First-principles data

| Crystal | Symmetry | Case | Theory | Formation energy E_f [eV] |
|---|---|---|---|---|
| hexagonal Sc10Ga3Bi3 | P-62m, #189 | neutral Bi-on-Ga antisite defect, vs. pure elements, 32 atoms/cell | DFT (PBEsol) | -0.37 |